Calculated properties

r2SCAN run on Ti2IrPtCu2In2 in P-4m2 finished: reflectance dip wavelength = 480 nm, reflectivity at the dip = 41 %
r2SCAN run on K2ZrAs2O6 in P-3m1 finished: VB1–VB2 splitting = 0.76 eV
r2SCAN run on Ba4LaPt3O12 (barium lanthanum platinum oxide) in C2/m finished: total spin mag. moment incl. SO coupling = 0.59 μB per formula unit
r2SCAN run on intermetallic Ti2MoPd in Fm-3m finished: Ti 3d projected DOS at the Fermi level (states/eV per Ti atom) = 0.44, Mo 4d projected DOS at the Fermi level (states/eV per Mo atom) = 0.21, Pd 4d projected DOS at the Fermi level (states/eV per Pd atom) = 0.28